r²SCAN gives the (130) surface of La3ZnO (Cmcm) a surface energy of 0.78 J/m^2.